{"formula": "Sr2CaAg6", "sg": "P6/mmm", "case": "(10-10) surface, 7.1 Å film", "xc": "SCAN+rVV10", "electronic DOS in a window of about ±0.2 eV centered on the Fermi energy [states/eV per atom]": 0.312}
{"formula": "InAlBP3", "sg": "P3m1", "case": "(11-20) slab, 9.3 Å thick", "xc": "r2SCAN meta-GGA", "ionization potential (IP) [eV]": 5.22}
{"formula": "Rh5GaS8", "sg": "F222", "case": "selenium substituting for sulfur (next to 1 Ga and 3 Rh), 1 of 16 replaced", "xc": "r2SCAN meta-GGA", "substitution energy E_sub [eV]": 0.38}
{"formula": "AcLaTl2Te4", "sg": "P2/m", "xc": "r2SCAN meta-GGA", "remark": "doubtful", "conduction-band effective mass [m_e]": 0.71}
{"formula": "neptunium trihydride (NpH3)", "sg": "P-3m1", "case": "yttrium substituting for neptunium, 1 of 12 replaced", "xc": "r2SCAN meta-GGA", "remark": "doubtful: it includes the strain energy of another functional's geometry", "substitution energy E_sub [eV]": -0.74}
{"formula": "Mg2SeI2", "case": "tellurium substituting for selenium in a sheet, 1 of 7 replaced", "xc": "vdW-DF2", "E_vac − E_CBM [eV]": 3.91}
{"formula": "caesium magnesium bromide (CsMgBr3)", "sg": "P63/mmc", "case": "(10-10) slab, 19.6 Å thick", "xc": "HSE06 hybrid DFT", "E_vac − E_CBM [eV]": 1.22}
{"formula": "Mn6Rh5Pd", "sg": "Cmmm", "xc": "DFT (PBEsol)", "longitudinal sound speed in the polycrystalline material [km s⁻¹]": 5.682, "aggregate shear-wave velocity V_S [km s⁻¹]": 3.024, "elastic-constant Debye temperature T_D [K]": 422.0}